First-principles data

ligand redistribution BBr3(g) + SiH2Cl2(g) → BHBr2(g) + SiHBrCl2(g); transition-state theory with Eckart tunneling on PBE0-D3(BJ)//ωB97X-D3(BJ) (remark: not checked against measurements); log10 of the rate constant in cm³ molecule⁻¹ s⁻¹ (100 °C, high-pressure limit) -24.2; log10 of the rate constant in cm³ molecule⁻¹ s⁻¹ (200 °C, high-pressure limit) -22.3; log10 of the rate constant in cm³ molecule⁻¹ s⁻¹ (300 °C, high-pressure limit) -21.0; log10 of the rate constant in cm³ molecule⁻¹ s⁻¹ (400 °C, high-pressure limit) -20.1
aqueous cleavage of the Ge-Ge bond of GeH-Ge at a corner of a ten-atom cage cut from germanium and capped with H, as on a (111) face (a cluster model of germanium) by water, 3 further explicit waters, in pure water, direct path with no adduct; r2SCAN-D4/SMD//B3LYP-D4 (remark: this method missed its lab check; the change with temperature is unreliable; rough, as its top isn't a saddle; ωB97M-V's barriers for Ge and SiGe are far above those from measured etch rates); log10 of the Eyring rate per bond in s⁻¹ (80 °C, in pure water) -12.7; log10 of the Eyring rate per bond in s⁻¹ (160 °C, in pure water) -9.5
α-quartz SiO2(0001) with a geminal silanol density of 9.7 nm⁻², B atom (bonded to 3 H, and to O of the surface) of intact adsorbed BH3, coverage 0.70 per nm²; r2SCAN+rVV10; shortest bond length B-H 1.20 Å; longest bond length B-H 1.22 Å; bond length B-O (to the surface) 1.63 Å; height above the adsorbate-free surface's top heavy atom 1.3 Å
BP (space group F-43m) doped with Cd to 1.3×10²¹ cm⁻³ (3.12% substitution of B), periodic array of neutral dopants, at the undoped r2SCAN lattice, no spin-orbit coupling; DFT (r2SCAN) (remark: not checked against measurements); calculated band gap of the undoped host 1.411 eV
a-InGaZnO (In:Ga:Zn = 2:3:1), H atom (neighbours Ga at 1.65 Å (which has 3 O), In at 1.95 Å (5 O); nearest O at 2.58 and 2.62 Å) at an O vacancy with one H 3.0 Å away (charge 0; as H on metal; the missing O was bonded to 2 In, 1 Ga and 1 Zn; the metals nearest to the vacant site are In at 1.9 Å, In at 2.0 Å, In at 2.6 Å, In at 2.9 Å and In at 3.4 Å); DFT (r2SCAN) (remark: not checked against measurements; a learned potential made the glass; the structure isn't a minimum in HSE06; this form is never the stable one in HSE06); isotropic ¹H hyperfine coupling 15.4 MHz; principal ¹H hyperfine value (smallest in size) 13.8 MHz; principal ¹H hyperfine value (middle in size) 14.4 MHz; principal ¹H hyperfine value (largest in size) 18.1 MHz
bixbyite yttrium oxide, Si at the Y position, on the Y site with 6 O neighbours at a mean 2.28 Å, net spin 0 μB at charge -1 and 1 μB at charge -2, in a metastable form at charge -1; DFT (r2SCAN) (remark: it has rearranged away from the named sites; this method missed its lab check); transition level above valence band (-1/-2) 4.01 eV; transition level below conduction band (-1/-2) 0.66 eV
bare C54-TiSi2(001), surface Ti atom (bonded to 8 Si, and to N and Zr of the adsorbate; 0.2 Å above the adsorbate-free surface's top heavy atom) beside reacted ZrCp(NMe2)3 (split into C9H17N2Zr (on Si and Ti) and C2H6N (on Ti)), coverage 0.64 per nm²; r2SCAN ΔSCF on r2SCAN+rVV10 geometries (remark: its lab check passed, but had no case like this; the thin slab distorts; the surface is metastable, as it has a lower form; its calibration, in a metal, may not carry over; other products may be lower); core-level Ti 2p3/2 binding energy (from the Fermi level, calibrated to one measured line) 454.29 eV
pristine monoclinic ZrO2(-111), F atom (bonded to C; F-C 1.36 Å) of intact adsorbed hexafluorobutadiene, coverage 0.75 per nm²; PBEsol ΔSCF on r2SCAN+rVV10 geometries (remark: not checked against measurements; at best metastable, as a reacted form is lower); core-level F 1s binding-energy shift (relative to F bonded to C in gaseous C4F6, 1.31 Å from its heavy neighbour) -3.00 eV
anatase TiO2 supercell of 16 formula units with 1 Zn and 1 W substituting for Ti, lowest arrangement found, stress-free, space group Pmm2, the ideal anatase cell's axes a ≤ b; DFT-PBEsol (remark: not checked against measurements); lattice constant a 3.772 Å; lattice constant b 3.784 Å; lattice constant c 9.629 Å; volume per formula unit 34.35 Å³
clean (-111) surface of monoclinic HfO2, one impact of a neutral 25 eV O atom, incident along the normal, on a line that passes 0.80 Å from O 1.2 Å below the top and 1.59 Å from Hf 1.2 Å below the top, slab at 0 K; r2SCAN+rVV10 on r2SCAN geometries (remark: not checked against measurements; one trajectory, not a mean); lasting energy change (of the relaxed slab holding the O and whatever left it, at rest, over the untouched slab and the free projectile) -1.99 eV
beta-Ga2O3 (C2/m), Zr on Ga's site next to a vacancy of O, on the Ga site with 6 O neighbours at a mean 2.00 Å and the O site with 3 Ga neighbours at a mean 1.87 Å, net spin 0 μB at charge +1 and 1 μB at charge 0; DD-r2SCAN (remark: the pair isn't bound at some charges; such values missed their lab check); relaxation energy (charge +1, from the geometry of charge 0) 1.29 eV; Huang Rhys factor (charge +1, from the geometry of charge 0) 51; effective phonon energy (charge +1, along the +1/0 configuration coordinate) 21 meV; effective phonon energy (charge 0, along the +1/0 configuration coordinate) 26 meV
diamond-cubic germanium (Fd-3m), N–Ga defect pair (N_Ge–Ga_Ge), at the measured lattice, charge -1, spin 1/2, about C3v symmetry, nucleus: Ge with 4 Ge at 2.45 to 2.46 Å, 9.67 Å from the atom with the most spin, mean of 3 alike; DD-PBE0 on HSE06 geometries (remark: the cell is far too small for this state; sensitive to the k-mesh; rough, as it's sensitive to the k-mesh; the isotropic part lacks core polarization); isotropic ⁷³Ge hyperfine coupling a -7.54 MHz; axial ⁷³Ge hyperfine coupling b (A∥ = a + 2b) -0.16 MHz
reaction Ni(CH2CHCH2)2* → Ni(CH2CHCH2)* + CH2CHCH2* on Ni/Si-terminated NiSi(111) precovered with 5.2 Cl per nm², 1.16 nm² cell; harmonic transition-state theory on RPBE//rev-vdW-DF2 (remark: the layer rearranges into a higher form than its reference, and a lower one may exist; the search may have missed a lower arrangement of the layer; may be too fast, as any rise to the separated fragments isn't counted; the reactant is unbound in this method, so this means little); log10 of the forward rate constant in s⁻¹ (200 °C) 13.0; log10 of the forward rate constant in s⁻¹ (300 °C) 13.1; log10 of the forward rate constant in s⁻¹ (400 °C) 13.1
HfF4(100) with one added HfF4 unit, reaction HfI3* + F* → HfFI3(g) at the added Hf atom (originally bonded to 6 F), 1.52 nm² cell; rev-vdW-DF2//r2SCAN+rVV10 (remark: not checked against measurements); desorption energy of the etch product 1.21 eV
gas-phase ion-pair formation e⁻ + MnCp(CO)(OH2) → MnCp(OH2)⁻ (as loosely held pieces) + CO⁺ + e⁻; r2SCAN-D4//ωB97X-D3(BJ) (remark: not checked against measurements; a ground state's spin is unsure); thermochemical threshold energy at 0 K 14.49 eV
atomic F adsorbed on Al/Ru-terminated RuAl(110); detailed balance with unit sticking on RPBE//rev-vdW-DF2 (remark: the same calculation in rev-vdW-DF2 missed its lab check on binding energies); log10 of the desorption rate constant in s⁻¹ (200 °C) -29.8; log10 of the desorption rate constant in s⁻¹ (300 °C) -22.2; log10 of the desorption rate constant in s⁻¹ (400 °C) -16.8